1. LiZrCu4 in #216: MS-PBEl formation enthalpy -0.1 eV per atom
2. TaNiGe2 in P4/mmm: mBEEF formation enthalpy 0.0 eV per atom
3. Zn2ScGa3O8 in #166: DFT-PBEsol formation enthalpy -2.1 eV per atom
4. Pd2Au in #139: PET-OMat-S (machine-learned potential) formation enthalpy -0.1 eV per atom
5. PbCd3S2Te2 in #156: DFT-PBEsol formation enthalpy -0.4 eV per atom
6. SrIrAl4Si2 in #123: r2SCAN+SOC formation enthalpy -0.6 eV per atom
7. Cs2TaOCl5 in I4mm: MACE-MPA-0 (machine-learned potential) formation enthalpy -2.0 eV per atom
8. RuCuAl2 in #65: GAM formation enthalpy -0.5 eV per atom
9. YPd2Zn in #225: BLYP formation enthalpy -0.8 eV per atom
10. Zn2GeSiN4 in #121: DFT-HSE06 formation enthalpy -0.5 eV per atom
11. CdPb3Te4 in #25: DFT-r2SCAN formation enthalpy -0.5 eV per atom
12. Sr5Se2S2Te in #8: DFT-PBEsol formation enthalpy -2.0 eV per atom
13. Ba2MgCdAu4Zn4 in #12: DFT-HSE06 formation enthalpy -0.5 eV per atom
14. B5P2AsBi2 in #5: PET-OMat-S (machine-learned potential) formation enthalpy 0.3 eV per atom
15. LiNaNb2Se6 in Pmm2: DFT-r2SCAN formation enthalpy -0.8 eV per atom
16. Cu2InAlTeSe3 in #1: DFT-HSE06 formation enthalpy -0.6 eV per atom
17. TiVTa2C4 in #10: DFT-PBEsol formation enthalpy -0.7 eV per atom
18. Zr2S in #164: DFT-PBEsol formation enthalpy -1.2 eV per atom
19. LiNbIrTl in #216: BLYP formation enthalpy -0.1 eV per atom
20. LaCu4Ga in #65: DFT-PBEsol formation enthalpy -0.3 eV per atom
21. Zr2Ag2GaAl in #187: DFT-r2SCAN formation enthalpy -0.3 eV per atom
22. ordered InSb0.75P0.25 in #215: DFT-r2SCAN formation enthalpy -0.2 eV per atom
23. Rb2Sb2STe3 in P1: r2SCAN+D3(BJ)-ATM (remark: doubtful: it includes the strain energy of another functional's geometry) formation enthalpy -0.7 eV per atom
24. Ge4SSeTe2 in #6: DFT (LDA) (remark: doubtful: it includes the strain energy of another functional's geometry) formation enthalpy -0.1 eV per atom